Simulation summary

Task: estimate the r²SCAN result for BaScBS4 (space group P21/m).
Answer: energy separation ΔE to the next valence band 0.60 eV